crystal, symmetry, experimental value, functional, remark, net magnetization [Bohr magnetons per atom]
AgPN₂, I4̄2d, -, r2SCAN+rVV10, -, 0.00
Na₃VO₃Se, R3c, -, r2SCAN meta-GGA, -, 0.00
iridium vanadium oxide IrVO₄, I4₁md, -, r2SCAN+rVV10, -, 0.00
C14 Laves phase UNi₂, -, "saturation moment per atom 0.04 μB (MgZn2 type, 4.2 K)", DFT (PBE), -, 0.49
MoIr3Al4, Im-3m, -, DFT (PBE), -, 0.00
O4N3H9S2, P1, -, r2SCAN+D4, -, 0.00
barium thorium bromide BaThBr₆, Pmma, -, r2SCAN meta-GGA, -, 0.00
Tb-Pd-Cd compound TbPd₄Cd₃, P4/mmm, -, r2SCAN meta-GGA, 4f moments left out, 0.00
CsH₄IF₄, R3, -, DFT (PBE), -, 0.00
lithium thioantimonate, P4̄3m, -, r2SCAN meta-GGA, -, 0.00
HgNi(CN)₂, C2, -, r2SCAN+rVV10, -, 0.00
sodium copper selenide NaCuSe, P4/nmm, -, r2SCAN+rVV10, -, 0.00
Ni5O4(SO4)2, C2/m, -, r2SCAN+U, the magnetic order is undecided, 0.00
Ti-Nb-Ga compound Ti₅Nb₄Ga, R3̄m, -, DFT (PBE), -, 0.00
Eu₂NF₂, P3̄m1, -, DFT (PBE), -, 2.60
barium beryllium bismuth nitride Ba₂BeBiN, Cmcm, -, r2SCAN+rVV10, -, 0.00